Q: What does PET-MAD-S 1.6+D3(BJ) (machine-learned potential) give for a sheet of BiSbTe3 (remark: without LO-TO splitting)?
A: The highest Γ-point phonon frequency is 180 cm-1.

Task: estimate the PBE+U result for Cu2ScGaO4 (P-3m1) (remark: without LO-TO splitting).
Answer: highest Γ-point phonon frequency 707 cm-1

Q: What does PET-OMat-S (machine-learned potential) give for CoSnSb2 (R3m) (remark: without LO-TO splitting)?
A: The highest Γ-point phonon frequency is 227 cm-1.

Q: What does SevenNet-l3i5 (machine-learned potential) give for LaFeSe3 (Pm-3m) (remark: without LO-TO splitting)?
A: The highest Γ-point phonon frequency is 175 cm-1.